First-principles data

Hf3Ca2O8 (C2/m)
functional: r2SCAN
formation energy: -3.63 eV/atom

LiSrCu2F7 (P1)
functional: r2SCAN
formation energy: -2.69 eV/atom

PbRb2O3 (Cmc21)
functional: r2SCAN
formation energy: -1.35 eV/atom

IrSi (P213)
functional: r2SCAN
formation energy: -0.60 eV/atom
experiment: IrSi (Pnma): formation enthalpy -128 kJ/mol (298 K)

PdCs2I5 (P4/mmm)
functional: r²SCAN+rVV10
formation energy: -1.01 eV/atom

ReCsN2S (Pbcm)
functional: r2SCAN
formation energy: -0.50 eV/atom

GdTaWB6 (P6mm)
functional: PBE
formation energy: -0.51 eV/atom

SnPdTh (Pnma)
functional: r2SCAN
formation energy: -0.86 eV/atom

ZnNaP (P63/mmc)
functional: HSE06
formation energy: -0.50 eV/atom

Cu7O4 (R-3m)
functional: r2SCAN
formation energy: -0.47 eV/atom

BiPt2K2 (Immm)
functional: r2SCAN
formation energy: -0.27 eV/atom

CsH4 (P63/m)
functional: r2SCAN
formation energy: -0.08 eV/atom

LiEu2CuSb2 (Pmmn)
functional: r2SCAN
formation energy: -0.95 eV/atom

Ti2TlCBi2 (P63/mmc)
functional: r2SCAN
formation energy: -0.43 eV/atom

Gd2RbF7 (C2/m)
functional: PBE
formation energy: -3.82 eV/atom

Al2Sc2CO4 (R3m)
functional: r²SCAN+rVV10
formation energy: -2.85 eV/atom